r2SCAN meta-GGA run on AlSr₃O₄F (space group I4/mcm), Ge atom occupying an Al lattice site, 1 in every 4 substituted finished: total magnetic moment per cell = 1.002 Bohr magnetons, maximum atom-resolved spin moment = 0.191 Bohr magnetons
DFT-LDA run on sodium lithium rhodium hydride Na₂LiRhH₆ (space group Fm3̄m), Mg atom occupying a Li lattice site, 1 in every 4 substituted (remark: doubtful) finished: total magnetic moment per cell = 0.436 Bohr magnetons, maximum atom-resolved spin moment = 0.057 Bohr magnetons